Computed values

r2SCAN molecular dynamics gives the recoil ejection of HfF from the surface of reconstructed clean monoclinic HfO2(001) in which each replaced O then gave way to 2 F, at 0.9 per nm² (kick along the outward normal to the group HfF as a whole with ligands that it shared with its neighbours, which has 5 Hf-O and 1 F-Hf bonds to the surface and whose Hf lies 1.20 Å below the highest atom, 1.06 nm² cell at 0 K, one trajectory after a recoil of 18.98 eV, the departing fragment being the kicked atoms with any ligands that hung on them, less any that have broken away) a restoring force acting on the outgoing fragment, t = 13.65 fs of 6.05 eV/Å, a restoring force acting on the outgoing fragment, t = 24.95 fs of 6.18 eV/Å, a restoring force acting on the outgoing fragment, t = 39.68 fs of 4.63 eV/Å, a restoring force acting on the outgoing fragment, t = 55.91 fs of 3.31 eV/Å, a restoring force acting on the outgoing fragment, t = 73.56 fs of 5.82 eV/Å and a restoring force acting on the outgoing fragment, t = 95.94 fs of 3.17 eV/Å.